* monoclinic HfO2, defect pair of lutetium substituting for hafnium and zirconium substituting for hafnium: HSE binding energy Eb (energy cost of separating the pair) for Fermi level at the host's own trapped hole's level 0.02 eV, binding energy Eb (energy cost of separating the pair) for EF at midgap 0.02 eV, binding energy Eb (energy cost of separating the pair) for EF at the CBM -0.09 eV, binding energy Eb (energy cost of separating the pair) for neutral pair from neutral constituents 0.00 eV
* 3C-SiC in F-43m, B on Si's site next to a vacancy of Si: r²SCAN (remark: B_Si–v_Si can rearrange into a lower defect; v_Si can rearrange into a lower defect) binding energy Eb (energy cost of separating the pair) for (B_{Si}–V_{Si})⁻ from B_{Si}⁻ + V_{Si}⁰ 0.20 eV, binding energy Eb (energy cost of separating the pair) for (B_{Si}–V_{Si})²⁻ from B_{Si}⁻ + V_{Si}⁻ -0.27 eV
* bixbyite In2O3, defect pair of an interstitial hydrogen atom and an interstitial hydrogen atom: PBE0 binding energy Eb (energy cost of separating the pair) for (H_{i}–H_{i})²⁺ from H_{i}⁺ + H_{i}⁺ -0.29 eV
* ZnO, defect pair of indium substituting for zinc and nitrogen substituting for oxygen: HSE binding energy Eb (energy cost of separating the pair) for (In_{Zn}–N_{O})⁺ from In_{Zn}⁺ + N_{O}⁰ 0.10 eV, binding energy Eb (energy cost of separating the pair) for (In_{Zn}–N_{O})⁰ from In_{Zn}⁺ + N_{O}⁻ 0.91 eV